Simulation summary

At the r2SCAN on r2SCAN+rVV10 geometries level, an isolated slab with 6 metal-atom layers built from bulk ferroelectric Pca21 ZrO2 in the (001) orientation (polar axis c, 1×2 cell, with 1 × (OH⁻ added on the positive face and H⁺ added on the negative face) per 53 Å² cell) (remark: not checked against measurements; includes the effect of the field from its faces' net charge) shows a surface excess energy per unit area relative to the parent crystal and gaseous H2O at 0 K, averaged over both sides of 1.447 J/m^2 and an E_form from bulk monoclinic P21/c and free molecular H2O at 0 K of 451.8 meV per cation.
According to B2GP-PLYP-D3(BJ)//ωB97X-D3(BJ), gas-phase negative ion formation via e⁻ + MoCl3 → MoCl2 + Cl⁻ (remark: not checked against measurements) has a thermochemical threshold at 0 K of 0.48 eV.
At the rev-vdW-DF2 level, Si interstitial inside the layer of free-standing monolayer 2H-WS2 shows a most stable charge state for EF at midgap of 0.00 e.
According to RPBE//rev-vdW-DF2, the reaction MoO2I* → MoO2* + I* on Mo(321) (remark: this method puts whole depositions too far uphill) has a reaction energy E_rxn, non-interacting separate adsorbates of -1.11 eV.
At the DD-RSH-CAM level, a Hf dopant on an Al site in wurtzite AlN [P6_3mc, hexagonal] shows a nearest-neighbor Hf-N distance (charge state -2) of 2.07 Å and a Δr(Hf) from the lattice site, q = -2 of 0.26 Å.
At the r2SCAN+rVV10 level, the reaction Si-O + HF → Si-F + H-O of one molecule with one Si-O bond in phosphorus-doped oxide (PSG) with 1 P per 8 Si (Si32P4O74 cell) (at one 1.6 Å bond picked for a low transition state, with the attacked Si bonded to 4 O, and the leaving O to 2 Si at an angle of 147° to the bond, in the product) (remark: the glass is a bond-switching model; the molecule splits at another bond first) shows a Bader charge on Si at the site of attack of 3.27 e, a leaving O Bader charge of -1.47 e, a Bader charge on the F atom of the molecule of -0.86 e and an AIM charge on the hydrogen atom being transferred of 0.67 e.
According to HSE06, a Ge dopant on a Si site complexed with a N dopant on an O site in low quartz (SiO2) (charge +1, spin 1, about C1 symmetry, nucleus: O with 2 Si at 1.58 to 1.64 Å, 2.6 Å from the atom with the most spin) has a smallest-magnitude principal value of the ¹⁷O hyperfine tensor of -0.20 MHz, a ¹⁷O principal hyperfine coupling constant (middle by magnitude) of -1.47 MHz, a ¹⁷O A-tensor eigenvalue of largest magnitude of -17.7 MHz and a core-polarization contribution to the ¹⁷O isotropic hyperfine coupling constant of 4.89 MHz.
According to r2SCAN-D4//ωB97X-D3(BJ), the gas-phase dissociation MoCpBr2 → MoCpBr + Br (remark: not checked against measurements) has a BDE at 0 K of 3.52 eV.
According to binary-encounter-Bethe (BEB) theory on Hartree-Fock orbitals with an ωB97M-V threshold, gaseous SiCl(OH) (name: chloro(hydroxo)silicon) (remark: not checked against measurements) has a total cross section for ionization by electron impact at 12 eV of 0.335 Å², a total cross section for ionization by electron impact at 15 eV of 1.18 Å², a total cross section for ionization by electron impact at 20 eV of 2.98 Å², a total cross section for ionization by electron impact at 30 eV of 5.44 Å², a total cross section for ionization by electron impact at 50 eV of 7.38 Å² and a total cross section for ionization by electron impact at 70 eV of 7.75 Å².
According to PBEsol, a Zn dopant on an Al site in zinc-blende AlAs [F-43m, cubic] (charge -1) has a shortest Zn–As distance around Zn (×4) of 2.44 Å and a Zn–As bond-stretching stiffness for each of the 4 As atoms closest to Zn of 4.5 eV/Å².
At the r2SCAN+rVV10 level, TiO2 (anatase, 8 f.u. cell, 1 Zr in place of Ti) ((001) film at +2% biaxial strain, space group P2) (remark: not checked against measurements) shows an O contribution to the valence band maximum of 0.97, a Ti character of the CBM of 0.95 and an O character of the CBM of 0.05.
At the LDA level, AbC AcB-stacked antiparallel bilayer HfSe2 (sites lettered from the bottom, anions in capitals, doped by two symmetric gates, carriers at 300 K, atoms held fixed) (remark: not checked against measurements) shows a fraction of the added charge held by layer 1 from the bottom with the stack doped to 0.3×10¹³ electrons per cm² of 0.09, a fraction of the added charge held by layer 2 from the bottom with the stack doped to 0.3×10¹³ electrons per cm² of 0.91, a fraction of the added charge held by layer 1 from the bottom with the stack doped to 1×10¹³ electrons per cm² of 0.19, a fraction of the added charge held by layer 2 from the bottom with the stack doped to 1×10¹³ electrons per cm² of 0.81, a fraction of the added charge held by layer 1 from the bottom with the stack doped to 3×10¹³ electrons per cm² of 0.35 and a fraction of the added charge held by layer 2 from the bottom with the stack doped to 3×10¹³ electrons per cm² of 0.65.
At the HISS level, interstitial H near the interface of ZrO2/SiO2 on Si(001) (6.5 Å into the Si from interface 1, the upper (001) face of Si against SiO2, bonded to 2 Si at charge +1, bonded to 1 Si at charge -1, Fermi level at the VBM of Si, against H2 molecules) (remark: one site in one model; not checked against measurements) shows a defect formation energy E_f for q = 0 of 1.82 eV and a defect formation energy E_f for q = -1 of 2.80 eV.
According to HSE06 ΔSCF, an In atom (bonded to 6 O at 2.11 to 2.26 Å; 2.5 Å from the defect's centre; 6.5 Å into the amorphous InGaZnO4 from the interface) at an O vacancy with added H (charge +3; 6.3 Å into the amorphous InGaZnO4 from the interface) in a stack of a-SiO2-coated a-InGaZnO4 (remark: atoms' shifts narrowly missed their lab check; one small model of the interface; includes a wider rearrangement of the stack; atoms move off their sites; the passivant doesn't stay bonded at the defect) has an In 3d core-level shift relative to the same atom in the defect-free structure of 0.89 eV.
According to r2SCAN+rVV10, wurtzite GaN with Ge on 18.8% of the cation sites and compensating vacancies on 6.25% of the cation sites (stress-free, one quasi-random Ga36Ge9N48 cell) (remark: not checked against measurements) has an electromechanical coupling coefficient k_t² of 1.8 %.
According to r²SCAN, Ti-segregated Mo(110)/3C-SiC(111) coincidence interface, Si-terminated (one solute atom per 0.84 nm², matched at 6:5 surface cells, rotated by 19.5°, SiC strained by 2.3% and 0.2%) (remark: not checked against measurements; an idealized interface, with no sites tried inside the SiC; includes a transfer of charge that parted faces wouldn't have) has a surface segregation energy, substitutional solute in bulk Mo to the SiC fracture surface, negative if bound of 0.56 eV.